When Mg$_{3}$CdHg$_{4}$Se$_{8}$ (C2) is calculated with DFT-PBEsol, the mean electron effective mass is 0.32 m_e.
We ran r2SCAN+rVV10 on the $\mathrm{Ga_{B}}$ defect in Ca$_{3}$IrNi$_{6}$B$_{2}$ (C2/m) (site fraction 1/6) and found that its density of states within about 0.4 eV of the Fermi level is 0.548 states/eV per atom.